DFT results

According to Meep, on PBEsol, Cu2 Si2 Y1 in I4/mmm, #139 (gap: HSE06, wavelength: 365, period: 100, width: 30, height: 150) has an extinction ratio of the wire grid at 365 nm of 29.5 dB and a TM transmittance of the wire-grid polarizer at 365 nm of 65 %.